Computed values

Q: What does HSE06 ΔSCF on r2SCAN geometries give for an In atom (with a share of the trapped electrons; neighbours O at 2.08, 2.10 and 2.23 Å; nearest metal Zn at 2.66 Å; 1.57 Å from the defect) at an O vacancy holding one H (charge -1; as H on metal; the missing O was bonded to 1 In and 3 Zn; nearest metals In at 1.6 Å, In at 1.8 Å, Zn at 2.0 Å, Zn at 3.6 Å and In at 3.9 Å) in InGaZnO$_4$ (amorphous, quench rate = 270 K/ps) (remark: not checked against measurements; a learned potential made the glass; metals trap two of the electrons, and in HSE06 such forms are almost never as stable as charge +1; includes a lasting rearrangement of the glass; without the cell's charged background, about 0.2 eV higher per unit of positive charge)?
A: The core-level In 3d binding-energy shift (relative to its element's mean in the defect-free film) is 0.46 eV.